{"formula": "Os2Pa", "sg": "Cmc2_1", "xc": "r2SCAN, from the Fermi surface", "⟨ω_p⟩ [eV]": 2.71}
{"formula": "Zn3Se2S", "sg": "Cc", "xc": "r²SCAN", "lattice thermal conductivity along the most conductive direction at 300 K (BTE, r2SCAN) [W/m-K]": 15.59}
{"formula": "Re3W6Ti", "sg": "R-3m", "xc": "r2SCAN, for the best-conducting or the mean polarisation", "remark": "above a zero of ε1 at 0.42 eV that is too damped to count", "lowest plasmon energy for the most conductive or the average polarisation [eV]": 16.14}
{"formula": "SnBa3Se4Cl2", "sg": "Cmc2_1", "xc": "r²SCAN", "density [g/cc]": 4.29, "cohesive energy [eV atom⁻¹]": 4.21}
{"formula": "CdIn2SnP4", "sg": "I-42m", "case": "temperature: 300", "xc": "Boltzmann equation in the hybrid HSE06", "average κ_L at 300 K (HSE06, BTE) [W/m-K]": 31.02, "lowest directional lattice thermal conductivity at 300 K from the Boltzmann transport equation with HSE06 [W/m-K]": 30.79, "max-to-min anisotropy ratio of the phonon thermal conductivity at 300 K from HSE06 BTE calculations": 1.02, "avg. phonon linewidth/frequency (300 K, BTE, HSE06) [%]": 0.36, "relative coherence contribution to the lattice thermal conductivity at 300 K (BTE, HSE06) [%]": 0.24}
{"formula": "BiCd2SbI4", "sg": "P2/m", "case": "temperature: 300", "xc": "r2SCAN+rVV10", "c-axis κ_lat at 300 K from first-principles Boltzmann transport (r²SCAN) [W/m-K]": 0.28}
{"formula": "KNaCaCuO2", "sg": "I-4m2", "xc": "r²SCAN", "net spin moment [μB/atom]": 0.00}
{"formula": "Pt4SrAs6", "sg": "C2/c", "xc": "perturbation theory (r2SCAN)", "ion-clamped dielectric constant passed to AMSET": 20.5}